With r²SCAN, we obtain for wurtzstannite Cu2HgGeS4 a ΔHf of -0.38 eV per atom.